Computed values

[r²SCAN+rVV10] amorphous Al2O3 surface with OH at an areal density of 7.2 nm⁻², C atom (in CHO2; bonded to H and 2 O) of reacted HCOOH (split into CHO2 (on Al) and H (on O)), coverage 0.90 per nm² (remark: one small patch, and a learned potential made the glass; the surface is metastable, as it has a lower form; other products may be lower): C–H bond length = 1.10 Å, shortest C–O bond = 1.24 Å, C-O bond length (max) = 1.27 Å, vertical offset Δz from the highest non-H atom of the pre-adsorption surface = 1.1 Å
[r²SCAN+rVV10] amorphous HfO2 surface with OH at an areal density of 6.7 nm⁻², C atom (in C11H24HfN3; bonded to H, 2 C and Hf; one of 5 alike) of reacted HfCp(NMe2)3 (split into C9H17HfN2 (on O) and C2H7N (with H from the slab, with no bond to the surface)), coverage 0.84 per nm² (remark: one small patch, and a learned potential made the glass; other products may be lower): C–H bond length = 1.08 Å, shortest C–C bond length = 1.40 Å, largest bonded C–C distance = 1.41 Å, C–Hf bond length = 2.67 Å, vertical offset Δz from the highest non-H atom of the pre-adsorption surface = 1.3 Å
[r²SCAN+rVV10] bare Si(100), with buckled dimers (p(2×2)), C atom (bonded to 3 H and C; one of 3 alike) of intact adsorbed tBuNH2, coverage 0.85 per nm²: C–H bond length = 1.09 Å, bonded C–C distance = 1.52 Å, vertical offset Δz from the highest non-H atom of the pre-adsorption surface = 2.8 Å
[r²SCAN+rVV10] amorphous SiO2 with 4.1 OH per nm², C atom (in a molecule with no bond to the surface; bonded to 3 H and C) of intact adsorbed Si(nPr)Cl3, coverage 0.69 per nm² (remark: one small patch, and a learned potential made the glass; the surface is metastable, as it has a lower form): C–H bond length = 1.09 Å, bonded C–C distance = 1.52 Å, vertical offset Δz from the highest non-H atom of the pre-adsorption surface = -1.8 Å
[r²SCAN+rVV10] bare TiN(100), C atom (bonded to 3 H and C) of intact adsorbed SiMe3(OEt), coverage 0.86 per nm²: C–H bond length = 1.09 Å, bonded C–C distance = 1.51 Å, vertical offset Δz from the highest non-H atom of the pre-adsorption surface = 3.3 Å
[r²SCAN+rVV10] NH2/H-terminated AlN(10-10) (one NH2 on each top-layer Al, one H on each top-layer N), C atom (in C3H9Si; bonded to 3 H and Si; one of 3 alike) of the adsorbed product of the step N-H* + SiMe3(NMe2) → N-SiMe3* + HNMe2, coverage 1.08 per nm² (remark: the product may have lower forms): C–H bond length = 1.09 Å, C–Si bond length = 1.89 Å, vertical offset Δz from the highest non-H atom of the pre-adsorption surface = 2.0 Å
[r²SCAN+rVV10] bare Ru(0001), C atom (bonded to 3 H and C) of intact adsorbed BuSH, coverage 0.99 per nm² (remark: at best metastable, as a reacted form is lower): C–H bond length = 1.09 Å, bonded C–C distance = 1.52 Å, vertical offset Δz from the highest non-H atom of the pre-adsorption surface = 4.1 Å
[r²SCAN+rVV10] bare Cu(111), C atom (bonded to 2 H and O, and to Cu of the surface) of intact adsorbed HCHO, coverage 1.14 per nm²: C–H bond length = 1.09 Å, C–O bond length = 1.34 Å, C–Cu bond length to the surface = 2.04 Å, vertical offset Δz from the highest non-H atom of the pre-adsorption surface = 2.0 Å
[r²SCAN+rVV10] clean (110)-oriented NiAl surface, C atom (bonded to 3 H and C; 3.7 Å above the adsorbate-free surface's top heavy atom) of intact adsorbed iPrOH, coverage 1.08 per nm²: C–H bond length = 1.09 Å, bonded C–C distance = 1.51 Å
[r²SCAN+rVV10] O-covered Ir(111) (0.25 ML, fcc sites, 2×2), C atom (in C9H15Pt; bonded to H, 2 C and Pt, and to Ir of the surface) of the adsorbed product of the step Pt(MeCp)Me3 → C9H15Pt* + H* (Pt(MeCp)Me3 dissociates at a C-H bond of the ring's methyl), coverage 0.98 per nm² (remark: the product may have lower forms): C–H bond length = 1.10 Å, shortest C–C bond length = 1.47 Å, largest bonded C–C distance = 1.48 Å, C–Pt bond length = 2.43 Å, C–Ir bond length to the surface = 2.24 Å, vertical offset Δz from the highest non-H atom of the pre-adsorption surface = 1.1 Å
[r²SCAN+rVV10] pristine W(110), C atom (in C8H13Pt; bonded to H and 2 C) of reacted Pt(MeCp)Me3 (split into C8H13Pt (on W) and CH3 (on W)), coverage 0.88 per nm² (remark: other products may be lower): C–H bond length = 1.08 Å, shortest C–C bond length = 1.39 Å, largest bonded C–C distance = 1.45 Å, vertical offset Δz from the highest non-H atom of the pre-adsorption surface = 3.1 Å
[r²SCAN+rVV10] bare Al(111), C atom (in C2H5; bonded to 2 H and C, and to Al of the surface) of reacted ZnEt2 (split into C2H5Zn (on Al) and C2H5 (on Al)), coverage 0.91 per nm² (remark: other products may be lower): C–H bond length = 1.10 Å, bonded C–C distance = 1.53 Å, C–Al bond length to the surface = 2.02 Å, vertical offset Δz from the highest non-H atom of the pre-adsorption surface = 2.6 Å